{"compound": "Ga3 Hf3 Sb3 Zr7", "space_group": "P-62m, #189", "method": "r²SCAN", "ħω_p [eV]": 2.36, "rms Fermi velocity ⟨v_F²⟩^(1/2) [×10⁵ m/s]": 3.17, "ρ_0 × λ [×10⁻¹⁶ Ω m²]": 29.7, "minimum plasma frequency [eV]": 2.08, "Drude plasma energy (maximum over directions) [eV]": 2.84, "ρλ along the most favorable axis [×10⁻¹⁶ Ω m²]": 22.5}
{"compound": "Cu5Sn", "space_group": "C2", "method": "r²SCAN", "ħω_p [eV]": 6.78, "rms Fermi velocity ⟨v_F²⟩^(1/2) [×10⁵ m/s]": 8.99, "ρ_0 × λ [×10⁻¹⁶ Ω m²]": 10.1, "minimum plasma frequency [eV]": 6.56, "Drude plasma energy (maximum over directions) [eV]": 6.98, "ρλ along the most favorable axis [×10⁻¹⁶ Ω m²]": 9.27}